Computed values

RuSi (100) on Si2CN4 (100) by r2SCAN+rVV10 -> ideal work of separation (W_sep) 1.62 J/m², minimum distance across the interface d_min 1.83 Å, interface dipole barrier -0.478 eV
TiSi (001) on Cu (111), lattice match 3 by r2SCAN+rVV10 -> ideal work of separation (W_sep) 2.91 J/m², minimum distance across the interface d_min 2.24 Å, Φ(TiSi) − Φ(Cu) -0.899 eV